Crystal & System & Method & Remark & Result \\
\hline
aqueous-phase [Ga(CH$_3$O$_3$S)(H$_2$O)$_5$]2+ & octahedral, singlet, ligand bound by 1 sulfuryl O; ligand, in any protonation state: methanesulfonate & B3LYP-D4/C-PCM with no outer waters & - & r(O–H) for the most positive H 0.974 Å; zero-point vibrational energy (ZPVE) 470.1 kJ/mol; CN of Ga 6 \\
aqueous [HfCl(OH)4(H2O)]⁻ & octahedral, singlet & B3LYP-D4/C-PCM with no outer waters & - & r(O–H) for the most positive H 0.971 Å; zero-point vibrational energy (ZPVE) 191.8 kJ/mol; CN of Hf 6 \\
aqueous species IrCl(H₂O)₅²⁺ & singlet with an octahedral ligand arrangement & B3LYP-D4/C-PCM with no outer waters & a structure keeps a stray imaginary mode & r(O–H) for the most positive H 0.976 Å; zero-point vibrational energy (ZPVE) 343.9 kJ/mol; CN of Ir 6 \\
[SrCl(H$_2$O)$_7$]+ (solvent: water) & SAPR coordination, 2S+1 = 1 & B3LYP-D4/C-PCM with no outer waters & - & r(O–H) for the most positive H 0.970 Å; zero-point vibrational energy (ZPVE) 431.9 kJ/mol; CN of Sr 8 \\
aqueous-phase [Hg(NH$_3$)(H$_2$O)$_5$]2+ & distorted octahedral, S = 0 & B3LYP-D4/C-PCM with no outer waters & - & r(O–H) for the most positive H 0.973 Å; zero-point vibrational energy (ZPVE) 409.2 kJ/mol; CN of Hg 6 \\
aqueous [Sn(SO$_4$)(OH)$_2$(H$_2$O)$_3$] complex & octahedral, singlet, ligand bound by 1 sulfuryl O; ligand, in any protonation state: sulfate & B3LYP-D4/C-PCM with no outer waters & - & r(O–H) for the most positive H 0.975 Å; zero-point vibrational energy (ZPVE) 312.8 kJ/mol; CN of Sn 6 \\
[Co(SO$_4$)(H$_2$O)$_5$]+ (solvent: water) & octahedral, singlet, ligand bound by 1 sulfuryl O; ligand, in any protonation state: sulfate & B3LYP-D4/C-PCM with no outer waters & - & r(O–H) for the most positive H 0.975 Å; zero-point vibrational energy (ZPVE) 392.1 kJ/mol; CN of Co 6 \\
aqueous [B(C$_3$H$_3$O$_4$)(OH)$_2$(H$_2$O)] complex & tetrahedral, singlet, ligand bound by 1 carboxyl O, protonated at carboxyl O; ligand, in any protonation state: malonate & B3LYP-D4/C-PCM with no outer waters & - & r(O–H) for the most positive H 0.975 Å; zero-point vibrational energy (ZPVE) 327.1 kJ/mol; CN of B 4 \\
aqueous HP2O7³⁻ & singlet, protonated at phosphoryl O; ligand, in any protonation state: pyrophosphate & B3LYP-D4/C-PCM with no outer waters & - & r(O–H) for the most positive H 0.971 Å; zero-point vibrational energy (ZPVE) 102.8 kJ/mol \\
aqueous [In(H3SiO4)(H2O)5]²⁺ & octahedral, singlet, ligand bound by 1 O, protonated at O ×3; ligand, in any protonation state: silicate & B3LYP-D4/C-PCM with no outer waters & - & r(O–H) for the most positive H 0.974 Å; zero-point vibrational energy (ZPVE) 452.9 kJ/mol; CN of In 6 \\
[Fe(C$_2$H$_8$N$_2$)$_2$(H$_2$O)$_2$]³⁺ in aqueous solution & octahedral, doublet, ligand bound by 4 amine N; ligand, in any protonation state: ethylenediamine & B3LYP-D4/C-PCM with no outer waters & - & r(O–H) for the most positive H 0.973 Å; zero-point vibrational energy (ZPVE) 756.0 kJ/mol; CN of Fe 6 \\
aqueous [Cr(HO$_2$)$_3$(H$_2$O)$_3$] complex & octahedral, quartet, ligand bound by 3 O, protonated at O ×3; ligand, in any protonation state: peroxide & B3LYP-D4/C-PCM with no outer waters & - & r(O–H) for the most positive H 0.971 Å; zero-point vibrational energy (ZPVE) 333.2 kJ/mol; CN of Cr 6 \\